Calculated properties

SrCa2Zn8Ga (R-3m) | HSE06 | formation enthalpy: -0.3 eV atom⁻¹
Ca4Sn2N, (001)-oriented film, around 7 Å in thickness, indices relative to the ordered structure's axes, outermost Ca exchanged for Sr | PBEsol | mean nearest-neighbor separation: 2.681 Å | thickness between the outermost atoms: 5.087 Å | separation between a replacement atom and the closest atom in the rest of the thin film: 2.543 Å
FeCo2 (R3m), neutral vacant cobalt site (6-fold site), supercell of 24 atoms, under iron-rich conditions | GAM (remark: doubtful: it includes the strain energy of another functional's geometry) | formation energy E_f: 0.3 eV
Zr3ZnIn2 (P4/mmm), lead dopant on an indium site, 1 in every 18 substituted | r2SCAN | substitution energy E_sub: 0.5 eV
BaIr (P63/mmc), neutral vacant iridium site (site 2 of 2), supercell of 32 atoms, under iridium-rich conditions | BLYP (remark: doubtful: it includes the strain energy of another functional's geometry) | formation energy E_f: 1.8 eV
CaMg5Cu2 (Immm) | HSE12s | calculated energy gap: 0.0 eV
MoWRu6Ge8 (R3) | MACE-MPA-0 (machine-learned potential) | Debye temperature derived from elastic moduli: 387.4 K
Mg2SSe(110) surface (I-42d), 10.2 Å slab | rSCAN | conduction band minimum below the vacuum level: 3.0 eV
BaIrAlO6 (P312), neutral Ba interstitial, 54-atom cell | PBEsol (remark: doubtful: the moment doesn't fit the electron count, so bands are partly filled on this k-mesh) | cell spin magnetic moment: 2.541 μB | maximum local spin moment: 0.173 μB
CaLa2SbN (P4/mmm), neutral lanthanum-on-calcium antisite defect, 40-atom host supercell, chemical potentials taken from the elemental phases | HSE06 (remark: doubtful: it includes the strain energy of another functional's geometry) | formation energy E_f: -0.3 eV
L21 Co2FeSi, manganese dopant on a cobalt site, 1 in every 16 substituted | PBEsol | electronic density of states near the Fermi level (within about 0.4 eV): 0.961 states/eV per atom | spin polarization around the Fermi energy: -56.28 % | cell spin magnetic moment: 42.35 μB | maximum local spin moment: 2.756 μB
Ti3PtSe6 (R-3) | r2SCAN | lattice constant a: 6.205 Å | lattice constant c: 18.34 Å